{"formula": "Sn₂CuPt₉", "sg": "P4/mmm, no. 123", "case": "Ir_{Pt} (site 4 of 4), 1 in 18", "xc": "PET-OMat-S (machine-learned potential)", "ΔE_sub [eV]": 0.6}
{"formula": "Zn3Ta2O8", "sg": "C2/c", "case": "B substitutional on Zn (site 2 of 2), 1 in 6", "xc": "HSE06 hybrid DFT", "ΔE_sub [eV]": 1.2}
{"formula": "Ti3Ga2N", "sg": "P4132", "case": "S substituting for N, 1 in 4", "xc": "DFT-LDA", "remark": "doubtful: it includes the strain energy of another functional's geometry", "ΔE_sub [eV]": 1.2}
{"formula": "TaRuP", "sg": "Pnma", "case": "Fe substituting for Ru, 1 in 8", "xc": "GGA-PBEsol", "ΔE_sub [eV]": -0.2}
{"formula": "Hf3S3Se2Te", "sg": "P3m1", "case": "Cl substituting for Te, 1 in 4", "xc": "r2SCAN meta-GGA", "remark": "doubtful: it includes the strain energy of another functional's geometry", "ΔE_sub [eV]": -1.2}
{"formula": "double perovskite TiZnLa₂O₆", "case": "Se_{O} (site 3 of 3), 1 in 24", "xc": "r2SCAN meta-GGA", "ΔE_sub [eV]": 5.1}
{"formula": "Sn₃Zr₂S₅Se₅", "sg": "P1, no. 1", "case": "Cl_{S} (site 1 of 5), 1 in 10", "xc": "rVV10", "ΔE_sub [eV]": -1.2}
{"formula": "AuZr", "sg": "P4/nmm, no. 129", "case": "Ag_{Au}, 1 in 16", "xc": "r2SCAN meta-GGA", "ΔE_sub [eV]": 0.9}
{"formula": "Pd₁₃Fe₃", "sg": "Amm2, no. 38", "case": "Ag_{Pd} (site 3 of 7), 1 in 26", "xc": "PET-OMat-S (machine-learned potential)", "ΔE_sub [eV]": 0.2}
{"formula": "ilmenite-type CuVO3", "sg": "R-3", "case": "Fe substituting for V, 1 in 8", "xc": "HSE06 hybrid DFT", "remark": "doubtful: it includes the strain energy of another functional's geometry", "ΔE_sub [eV]": 2.9}
{"formula": "SnPt₉Zr₂", "sg": "P4/mmm, no. 123", "case": "Co_{Pt} (site 2 of 4), 1 in 18", "xc": "PET-OMat-S (machine-learned potential)", "ΔE_sub [eV]": 1.1}
{"formula": "SnLa₂BaO₆", "sg": "P2₁/c, no. 14", "case": "Pb_{Sn}, 1 in 4", "xc": "TM", "remark": "doubtful: it includes the strain energy of another functional's geometry", "ΔE_sub [eV]": 2.7}